Simulation summary

According to r²SCAN+rVV10, La3Co2Sn7 in Cmmm has a formation energy from the elements of -0.59 eV per atom.
According to r²SCAN+rVV10 with independent particles and HSE06's gap, where absorption reaches 1 per μm, chalcopyrite MgSnSb₂ (gap: HSE06, wavelength: 589, thickness: 500) has a threshold energy hν for an absorption coefficient of 1 per micron of 1.14 eV.